Computed values

crystal  space group  method  ν (Hill average)
Sc3SiC  Pm-3m  HSE12  0.170
CoIn4  Pm-3m  DFT-PBEsol  0.344